AgMgZn₂ (I4/mmm, no. 139) was studied in PBEsol, where its compression modulus equals 81 GPa.